First-principles data

Compound & Space group & System & Theory & Remark & Result \\
\hline
MnNi7 & No. 65 & - & GGA-PBEsol & - & calculated band-gap energy 0.0 eV \\
GdCoPbSi2 & No. 5 & - & r²SCAN & - & DOS within ~0.4 eV of E_F 0.372 states/eV per atom; spin polarisation near the Fermi level -0.12 %; largest local magnetic moment (spin contribution) 6.791 μ_B \\
CuHfN2 & I41/amd & - & HSE & - & calculated band-gap energy 0.0 eV \\
Sn2GeS6 & No. 164 & - & vdW-DF3-opt1 & - & formation energy from the elements -0.4 eV atom⁻¹ \\
In5Al3As4Sb4 & No. 160 & - & PET-OMAD-S (machine-learned potential) & - & modulus of rigidity (Hill average) 23.24 GPa; VRH Young's modulus 60.33 GPa; second-order elastic constant C11 84.74 GPa; second-order elastic constant C12 33.44 GPa; second-order elastic constant C13 29.59 GPa; second-order elastic constant C33 93.33 GPa \\
Fe7Al & No. 139 & - & MACE-MPA-0 (machine-learned potential) & - & modulus of rigidity (Hill average) 86.80 GPa; VRH Young's modulus 224.6 GPa; second-order elastic constant C11 320.3 GPa; second-order elastic constant C12 75.36 GPa; second-order elastic constant C13 150.5 GPa; second-order elastic constant C33 239.8 GPa \\
Sc3Ag2In & No. 123 & - & PET-OMat-S (machine-learned potential) & - & modulus of rigidity (Hill average) 30.12 GPa; VRH Young's modulus 79.49 GPa; second-order elastic constant C11 94.24 GPa; second-order elastic constant C12 61.15 GPa; second-order elastic constant C13 64.72 GPa; second-order elastic constant C33 92.02 GPa \\
CH3I & No. 14 & - & rVV10 & - & cell volume per atom 16 A^3/atom \\
HfAl2F8 & No. 12 & - & GGA-PBEsol & doubtful & conduction-band effective mass 5.40 m_0 \\
K2LaRuO6 & Fm-3m & - & WC & - & formation energy from the elements -1.8 eV atom⁻¹ \\
Sr2FeMoO6 & No. 123 & ordered, space group P4/mmm, 33% unlike pairs & HSE & - & largest local magnetic moment (spin contribution) 4.196 μ_B \\
thortveitite (Sc2Si2O7) & No. 12 & - & LAK & - & conduction-band effective mass 1.98 m_0 \\
MgLaNi2Ga2 & No. 164 & - & vdW-DF-C09 & - & cell volume per atom 18 A^3/atom \\
CrFe2S4 & No. 8 & - & BEEF-vdW & doubtful: the cells may be in different spin or electronic states, so their differences needn't come from the stated change & net magnetic moment μ 1.1 μB/atom \\
Mg3LiCu2 & No. 123 & - & r²SCAN & - & formation energy from the elements -0.1 eV atom⁻¹ \\
MgBeSi2As4 & No. 82 & (001) in-plane biaxial strain of -1% & r²SCAN & - & hole conductivity effective mass (directional harmonic mean) 0.278 m_0; strain-induced change in total energy 1.560 meV per atom; avg. in-plane stress (+ = tension) -1.177 GPa \\